compound & space group & case & functional & remark & result \\
\hline
substitutional Co impurity at a lattice site 2.3 Å beneath the (10-11) surface of Ru & - & - & BEEF-vdW on rescaled rev-vdW-DF2 geometries & the same calculation in rev-vdW-DF2 missed its lab check on pure metals; its moment differs between functionals, so its structure may too; a lower magnetic state may have been missed; reference state: a lower magnetic state may have been missed & segregation energy (from the like site 4.4 Å deep, negative if this site is favored) 0.06 eV \\
Ag & Fm-3m & Pt substituting for Ag at the (111) coherent twin boundary & PBEsol on rescaled r²SCAN geometries (VASP) & not checked against measurements & segregation energy (on the site nearest the fault plane, negative if bound) 0.024 eV; segregation energy (on the lowest site near the fault, negative if bound) 0.012 eV \\